Computed values

Within PBEsol (partly with r2SCAN force constants) + T-matrix and Boltzmann transport, a B-for-P substitution in zincblende AlP [F-43m] (charge state -2, free-carrier scattering neglected) (remark: the same calculation in r2SCAN missed its lab check on dopants that give free carriers; the defect's scattering is probably a little low) is found to have a defect concentration giving ΔκL/κL,0 = −10% at 300 K of 4.2e+19 cm^-3 and a defect concentration giving ΔκL/κL,0 = −50% at 300 K of 7.1e+20 cm^-3.

Within DFT (PBEsol), P(i) migration in ferroelectric orthorhombic HfO2 (path: the lowest for long-range travel along one line, charge -1) (remark: a rival form or path lies close; not checked against measurements) is found to have a lowest principal value of the elastic dipole difference, saddle point minus orientation-averaged ground state (positive = expansive) of -19.5 eV, a middle eigenvalue of ΔP = P_saddle − ⟨P_ground state⟩, with ⟨ ⟩ the average over orientations (positive for lattice expansion) of -1.6 eV and a highest principal value of the activation elastic dipole tensor (saddle point minus orientation-averaged ground state, positive for expansion) of 12.1 eV.